Relaxed structures from a DFT study of an extra F atom in amorphous Ti42C17N41

They can include metastable forms, forms that only their symmetry keeps from distorting, and reference structures, such as a clean host or a free molecule. Many lattices were held, and may come from another functional. Learned potentials proposed many of the starting structures, and made any amorphous part.

A cell of the glass with one added F atom (20 C, 1 F, 50 N and 50 Ti atoms), relaxed in r2SCAN:
121
Lattice="11.472 -0.1174 -0.0267 -0.1136 10.5788 -0.0063 -0.0261 -0.0062 10.5821" pbc="T T T"
Ti 10.713 0.892 0.067
Ti 2.185 4.337 0.077
N 6.432 9.181 0.246
Ti 2.318 7.492 0.346
N 6.48 6.042 0.5
N 9.181 7.148 0.513
N 8.787 0.166 0.74
N 6.393 2.105 0.938
Ti 10.917 6.183 0.883
N 0.936 0.863 0.977
N 3.85 3.545 0.963
N 9.035 4.78 1.024
Ti 5.355 7.607 1.317
C 4.164 0.172 1.419
Ti 6.731 0.202 1.352
N 10.306 2.379 1.419
Ti 8.666 8.791 1.534
Ti 5.172 4.969 1.689
N 3.616 6.338 1.682
C 3.994 9.324 1.809
N 1.143 7.121 1.911
Ti 1.925 10.196 1.912
C 5.619 2.23 2.017
N 1.484 3.982 1.985
Ti 7.851 6.024 2.011
C 4.708 1.181 2.397
Ti 0.718 2.332 2.404
Ti 9.477 0.813 2.647
N 10.182 9.423 2.593
Ti 9.795 3.905 2.743
N 5.742 3.36 2.792
Ti 3.254 3.444 2.922
C 3.396 5.668 2.896
C 4.75 8.79 2.941
N 10.698 5.849 2.955
N 5.958 6.214 3.072
N 8.264 7.589 3.124
Ti 2.788 7.645 3.212
Ti -0.094 8.105 3.18
C 7.593 10.416 3.213
C 2.386 1.432 3.372
Ti 1.103 5.283 3.467
C 3.843 1.51 3.603
F 11.191 0.962 3.693
N 8.315 4.803 3.694
N 1.443 9.169 3.656
N 8.96 2.344 3.976
N -0.033 3.608 4.106
Ti 6.441 7.798 4.235
C 4.206 8.998 4.243
Ti 5.468 0.13 4.31
Ti 7.007 3.467 4.27
Ti 9.275 6.297 4.43
Ti 9.002 9.045 4.356
C 7.091 9.782 4.391
Ti 4.715 5.601 4.645
Ti 2.609 10.427 4.641
N 1.651 6.761 4.839
C 2.973 4.148 4.994
N 10.578 7.835 4.984
N 6.273 1.753 5.06
Ti 8.07 1.085 5.211
Ti 1.051 2.095 5.241
Ti 9.999 3.387 5.514
N 5.8 4.275 5.522
Ti 4.525 2.444 5.665
N 8.002 7.363 5.678
N 1.1 0.065 5.818
N 5.289 7.09 5.776
Ti 0.869 8.409 5.799
N 9.192 10.083 6.006
N 4.356 0.287 6.129
N 10.067 5.367 6.118
C 2.586 3.676 6.282
Ti 4.447 8.799 6.36
N 11.021 2.13 6.52
N 8.197 3.005 6.465
Ti 2.218 5.775 6.53
C 2.434 2.373 6.803
Ti 9.725 7.36 6.847
C 8.909 0.226 7.009
Ti 11.113 0.066 7.052
C 10.937 5.529 7.08
Ti 6.714 4.059 7.224
Ti 6.802 7.391 7.204
Ti 2.636 0.358 7.281
C 2.629 8.719 7.318
N 1.826 7.616 7.466
N 10.913 8.717 7.633
Ti 5.441 0.629 7.812
N 5.363 2.779 7.799
N 5.904 9.162 7.754
N 3.615 5.593 8.004
Ti 8.681 1.879 8.053
Ti 0.652 2.437 8.271
Ti 3.466 3.5 8.339
N 6.463 5.772 8.25
N 8.367 7.709 8.452
N 0.942 0.483 8.628
C 2.513 5.464 8.821
Ti 0.54 6.03 8.759
Ti 1.087 9.01 8.797
N 3.945 0.513 8.952
N 7.09 0.984 8.994
Ti 7.303 9.578 9.101
N 10.333 2.087 9.197
N 7.969 3.761 9.245
Ti 4.899 5.876 9.513
N 2.076 2.758 9.624
Ti 9.874 8.24 9.579
Ti 6.397 2.66 9.655
Ti 7.884 5.747 9.756
Ti 2.318 0.854 10.042
N 0.272 7.536 10.014
N 4.243 7.555 10.115
N 0.025 4.81 10.241
Ti 4.314 9.514 10.201
C 9.162 9.929 10.321
Ti 9.897 3.605 10.418
C 4.416 3.977 10.412
N 2.222 9.375 10.474

A cell of the glass after its guest was taken out (20 C, 50 N and 50 Ti atoms), relaxed in r2SCAN:
120
Lattice="11.472 -0.1174 -0.0267 -0.1136 10.5788 -0.0063 -0.0261 -0.0062 10.5821" pbc="T T T"
Ti 10.675 0.854 0.139
Ti 2.145 4.316 0.07
N 6.376 9.134 0.261
Ti 2.328 7.494 0.393
N 6.529 6.054 0.557
N 9.268 7.164 0.653
N 8.7 0.131 0.778
N 0.957 0.835 0.923
N 6.379 1.958 0.892
Ti 10.965 6.127 0.893
N 3.85 3.587 0.987
N 9.056 4.775 1.009
Ti 5.362 7.597 1.312
C 4.201 0.17 1.368
N 10.256 2.348 1.426
Ti 6.633 0.073 1.489
N 3.628 6.394 1.713
Ti 8.787 8.84 1.697
Ti 5.208 4.972 1.765
C 3.99 9.33 1.847
N 1.121 6.997 1.939
C 5.62 2.182 1.97
N 1.407 3.992 1.964
Ti 2.047 10.312 1.98
Ti 7.922 6.048 2.064
C 4.661 1.176 2.379
Ti 0.66 2.257 2.409
Ti 9.357 0.941 2.666
N 5.829 3.33 2.68
Ti 9.778 3.915 2.72
Ti 3.138 3.477 2.846
N 10.225 9.552 2.775
C 3.383 5.686 2.883
C 4.833 8.847 2.937
N 10.663 5.878 3.017
N 5.976 6.191 3.147
N 8.305 7.618 3.207
Ti 2.803 7.737 3.236
Ti 11.351 7.862 3.191
C 2.305 1.512 3.308
C 7.487 10.355 3.299
Ti 1.126 5.29 3.458
N 1.407 9.199 3.507
C 3.729 1.477 3.569
N 8.338 4.846 3.778
N 8.815 2.444 3.86
N 11.36 3.454 4.052
Ti 0.132 -0.001 4.153
Ti 6.914 3.57 4.248
Ti 5.299 0.018 4.321
Ti 6.482 7.745 4.347
C 4.423 8.527 4.28
Ti 9.306 6.304 4.509
Ti 8.914 9.072 4.543
C 7.035 9.807 4.56
Ti 4.606 5.717 4.681
N 1.662 6.814 4.832
N 6.138 1.78 4.901
C 2.853 4.134 4.976
Ti 7.917 1.176 5.082
N 10.626 7.938 5.097
N 9.926 0.175 5.278
Ti 1.099 2.413 5.261
Ti 4.395 2.388 5.505
Ti 9.921 3.44 5.479
N 5.635 4.25 5.539
N 1.154 0.099 5.784
N 8.101 7.464 5.76
Ti 1.016 8.383 5.799
N 5.451 6.975 5.983
N 10.109 5.381 6.148
N 4.481 0.221 6.168
C 2.59 3.674 6.322
C 9.21 0.308 6.446
N 8.114 3.013 6.395
Ti 4.496 8.722 6.38
N 11.086 2.383 6.582
Ti 2.219 5.755 6.563
C 2.574 2.337 6.815
Ti 9.784 7.392 6.937
Ti 2.646 0.269 7.03
Ti 11.146 0.071 7.088
C 10.985 5.582 7.101
Ti 6.638 4.052 7.194
Ti 6.845 7.381 7.279
C 2.646 8.69 7.301
N 1.83 7.583 7.497
Ti 5.513 0.547 7.816
N 10.898 8.821 7.757
N 5.917 9.102 7.845
Ti 8.844 1.854 7.867
N 5.452 2.756 7.958
N 3.641 5.592 8.034
Ti 0.742 2.431 8.258
Ti 3.542 3.503 8.344
N 6.552 5.706 8.322
N 1.148 0.478 8.511
N 8.425 7.658 8.59
N 7.323 0.904 8.768
C 2.549 5.424 8.841
Ti 0.58 6.032 8.761
Ti 1.148 9.006 8.802
N 4.026 0.464 8.947
N 10.398 1.925 9.178
N 8.104 3.677 9.249
Ti 7.327 9.491 9.205
Ti 4.954 5.846 9.548
Ti 6.607 2.521 9.625
N 2.165 2.735 9.62
Ti 9.922 8.238 9.692
Ti 7.946 5.749 9.828
Ti 2.389 0.834 9.995
N 0.315 7.517 10.04
N 4.235 7.521 10.126
N 0.029 4.753 10.175
Ti 4.329 9.473 10.192
Ti 9.889 3.553 10.376
C 9.143 9.891 10.406
C 4.418 4.055 10.478
N 2.243 9.363 10.469

A cell of the glass after its guest was taken out (20 C, 50 N and 50 Ti atoms), relaxed in r2SCAN:
120
Lattice="11.472 -0.1174 -0.0267 -0.1136 10.5788 -0.0063 -0.0261 -0.0062 10.5821" pbc="T T T"
Ti 10.683 0.878 0.105
Ti 2.217 4.337 0.074
N 6.345 9.185 0.176
Ti 2.295 7.496 0.347
N 6.482 6.061 0.502
N 9.18 7.152 0.545
N 8.729 0.132 0.731
N 6.414 2.037 0.949
Ti 10.899 6.173 0.913
N 0.924 0.873 0.962
N 3.87 3.547 0.963
N 9.037 4.781 1.033
Ti 5.341 7.613 1.296
Ti 6.615 0.107 1.395
C 4.125 0.18 1.387
N 10.285 2.357 1.437
Ti 8.755 8.822 1.592
Ti 5.185 4.975 1.692
N 3.614 6.34 1.676
C 3.962 9.324 1.782
N 1.137 7.129 1.934
Ti 1.902 10.21 1.906
C 5.62 2.209 2.007
N 1.525 3.992 1.982
Ti 7.863 6.051 2.005
C 4.681 1.175 2.382
Ti 0.719 2.392 2.384
Ti 9.303 0.838 2.594
Ti 9.78 3.889 2.738
N 10.233 9.655 2.712
N 5.751 3.344 2.773
Ti 3.279 3.436 2.927
C 3.398 5.677 2.89
C 4.756 8.818 2.909
N 10.732 5.783 2.975
N 5.963 6.226 3.073
N 8.335 7.603 3.139
Ti 11.37 8.046 3.142
Ti 2.789 7.66 3.206
C 7.532 10.373 3.243
C 2.339 1.452 3.361
Ti 1.145 5.298 3.479
C 3.814 1.5 3.585
N 8.321 4.796 3.693
N 1.448 9.178 3.661
N 8.956 2.304 3.982
N 11.422 3.274 4.016
C 4.203 8.999 4.218
Ti 5.464 0.126 4.295
Ti 6.997 3.466 4.275
Ti 6.483 7.774 4.252
Ti 9.313 6.281 4.426
Ti 9.016 9.079 4.387
C 7.08 9.76 4.454
Ti 4.704 5.615 4.643
Ti 2.599 10.441 4.63
N 1.667 6.767 4.841
C 2.94 4.132 4.986
N 10.589 7.846 4.974
N 6.258 1.755 5.058
Ti 8.052 1.075 5.227
Ti 1.13 2.147 5.285
Ti 10.011 3.355 5.503
N 5.785 4.282 5.514
Ti 4.505 2.446 5.663
N 8.02 7.312 5.691
N 1.074 0.113 5.773
N 5.31 7.092 5.775
Ti 0.878 8.424 5.787
N 9.186 10.089 6.036
N 4.357 0.284 6.113
N 10.161 5.333 6.074
C 2.575 3.69 6.298
Ti 4.459 8.805 6.337
N 8.202 3.02 6.456
Ti 2.176 5.773 6.543
N 11.064 2.163 6.553
C 2.481 2.383 6.843
Ti 9.754 7.332 6.852
Ti 11.117 0.091 7.038
C 8.92 0.249 7.029
C 11.014 5.535 7.052
Ti 6.71 4.059 7.215
Ti 6.815 7.381 7.208
Ti 2.643 0.357 7.274
C 2.633 8.745 7.3
N 1.849 7.634 7.449
N 10.911 8.724 7.628
N 5.916 9.169 7.732
Ti 5.44 0.643 7.792
N 5.368 2.784 7.802
N 3.604 5.603 8.001
Ti 8.682 1.9 8.064
N 6.464 5.762 8.249
Ti 0.652 2.445 8.305
Ti 3.486 3.51 8.346
N 8.375 7.677 8.466
N 0.958 0.486 8.606
C 2.506 5.468 8.822
Ti 0.526 6.001 8.793
Ti 1.08 9.006 8.779
N 3.947 0.51 8.936
N 7.085 0.996 8.966
Ti 7.294 9.592 9.098
N 10.335 2.066 9.221
N 7.978 3.752 9.258
Ti 4.897 5.873 9.505
N 2.107 2.752 9.63
Ti 9.871 8.226 9.59
Ti 6.402 2.658 9.669
Ti 7.889 5.759 9.758
Ti 2.323 0.848 10.041
N 0.272 7.527 10.016
N 4.207 7.541 10.096
Ti 4.289 9.495 10.16
N 0.029 4.783 10.253
C 9.141 9.91 10.322
Ti 9.89 3.601 10.419
C 4.443 3.977 10.413
N 2.199 9.376 10.463
